α-cristobalite SiO2(101) with 4.9 single silanols per nm², band of the Hf-Cl stretch of Cl bonded to Hf (the higher in wavenumber of 2 such; one mode per cell) at the reacting site after the step O-HfCl3* + MeOH → O-HfCl2(OMe)* + HCl (earlier: HfCl4 binds at O-H and loses Cl as HCl), 1.6 nm² cell
functional: rev-vdW-DF2
remark: such values missed their lab check in r2SCAN+rVV10; the product may have lower forms; less sure, as it couples to atoms that were held
harmonic frequency: 360 1/cm